Calculated properties

crystal; symmetry; case; method; remark; result
GaN; -; Li replacing Ga paired with B replacing Ga, overall spin moment 0 μB when the defect charge is 0, 1 μB when it is -1; DFT (r2SCAN); "the same atoms are lower as another defect; the spin is unsure; one charge would lose its carrier to a band"; "ΔQ (0/-1) 4.62 amu^½ Å; maximum ionic displacement between the 0 and -1 charge states 0.62 Å"
an O vacancy near the interface of SiO2 on Si0.75Ge0.25(110) strained to Si; -; 4.3 Å into the amorphous SiO2 from interface 1, at a site bonded to 2 Si; hybrid DFT (HSE06); "one site in one model; one charge is only metastable; this method missed its lab check; includes rebonding"; ΔQ (+1/0) 13.8 amu^½ Å
bixbyite In2O3; Ia-3; Se on O's site, net spin 0 μB at charge +6 and 1 μB at charge +5; DD-r2SCAN; "it has rearranged away from the named sites; one charge is never the lowest (negative U); an unsure charge correction"; "ΔQ (+6/+5) 7.65 amu^½ Å; maximum ionic displacement between the +6 and +5 charge states 1.31 Å"
diamond (C); -; substitutional Se, overall spin moment 1 μB when the defect charge is +1, 0 μB when it is 0; DFT (r2SCAN); -; "ΔQ (+1/0) 1.08 amu^½ Å; maximum ionic displacement between the +1 and 0 charge states 0.10 Å"
alpha-Al2O3; R-3c; Nb on Al's site, net spin 2 μB at charge 0 and 3 μB at charge -1; hybrid DFT (HSE06); -; "ΔQ (0/-1) 1.01 amu^½ Å; maximum ionic displacement between the 0 and -1 charge states 0.07 Å"
4H-SiC; -; P replacing C paired with Mg replacing Si, on the quasi-cubic site of C and the quasi-cubic site of Si, net spin 2 μB at charge +1 and 1 μB at charge 0; DFT (r2SCAN); the spin is unsure; "ΔQ (+1/0) 0.78 amu^½ Å; maximum ionic displacement between the +1 and 0 charge states 0.06 Å"
bixbyite Y₂O₃; -; Ca replacing Y, at the Y site with 6 O neighbors (average distance 2.28 Å), spin moment 1 μB in the 0 charge state and 0 μB in the -1 charge state; DFT (r2SCAN); "the same atoms are lower as another defect; depends on the cell's size"; "ΔQ (0/-1) 0.31 amu^½ Å; maximum ionic displacement between the 0 and -1 charge states 0.01 Å"
diamond cubic Si; Fd-3m; Ge on Si's site next to Zn on Si's site, net spin 1 μB at charge -1 and 0 μB at charge -2; hybrid DFT (HSE06); -; "ΔQ (-1/-2) 1.53 amu^½ Å; maximum ionic displacement between the -1 and -2 charge states 0.10 Å"
zinc-blende Si₀.₅Ge₀.₅; F4̄3m, no. 216; Si vacancy paired with P replacing Ge, ordered-alloy cell, N↑ − N↓ equivalent to 1 μB with defect charge 0 and 2 μB with defect charge -1; hybrid DFT (HSE06); the spin is unsure; "ΔQ (0/-1) 4.02 amu^½ Å; maximum ionic displacement between the 0 and -1 charge states 0.24 Å"
hafnon (HfSiO₄); -; Zn replacing Hf, overall spin moment 2 μB when the defect charge is +2, 1 μB when it is +1; HISS; the same atoms are lower as another defect; "ΔQ (+2/+1) 3.35 amu^½ Å; maximum ionic displacement between the +2 and +1 charge states 0.28 Å"
interstitial H near the interface of HfO2 on GaAs(110); -; 5.4 Å into the amorphous HfO2 from interface 1, the upper (110) face of GaAs against HfO2, bonded to 1 O at charge +1, bonded to 2 Hf at charge -1; hybrid DFT (HSE06); "one site in one model; one charge is only metastable; the H stays a proton, with its electrons on the stack's own atoms; this method missed its lab check; includes rebonding"; ΔQ (0/-1) 12.3 amu^½ Å
Al_Zr point defect close to the interface of amorphous ZrO₂ on amorphous Al₂O₃; -; z = 1.3 Å into a-ZrO₂ (z = 0 at interface 1), bonding neighbors: 7 O; hybrid DFT (HSE06); "one site in one model; involves a charge at which the stack's own anions bond to each other; not converged with the cell's size; this method missed its lab check; includes rebonding"; ΔQ (+1/-1) 20.3 amu^½ Å